DFT results

Q: What does r2SCAN give for an H atom (neighbours In at 1.82 Å (which has 4 O), In at 1.97 Å (5 O); nearest O at 2.50 and 2.70 Å) at an O vacancy holding one H (charge -1; as H on metal; the missing O was bonded to 4 In; nearest metals In at 2.0 Å, In at 2.2 Å, In at 2.3 Å, In at 2.4 Å and Zn at 3.3 Å) in amorphous In-Zn oxide (In:Zn = 5:1) (remark: such values missed their lab check, which had only other elements; a learned potential made the glass; it may ionize in a larger cell; metals trap two of the electrons, and in HSE06 such forms are almost never as stable as charge +1)?
A: The ²H quadrupole coupling constant C_Q is 0.060 MHz and the EFG tensor asymmetry is 0.16.

Q: What does HSE06 on r2SCAN geometries give for an H atom (of a hydroxyl; nearest O at 0.998 and 1.69 Å; its O has Ga at 1.92 Å (which has 4 O), In at 2.17 Å (6 O), In at 2.46 Å (6 O)) at interstitial H (charge +1; as a hydroxyl; nearest metals Ga at 2.5 Å, In at 2.6 Å, Ga at 2.6 Å, In at 2.7 Å and In at 2.8 Å) in In-Ga-Zn oxide (amorphous, 3:2:1 metal atomic ratio) (remark: such values missed their lab check, which had only other elements; a learned potential made the glass)?
A: The ²H quadrupole coupling constant C_Q is 0.195 MHz and the EFG tensor asymmetry is 0.04.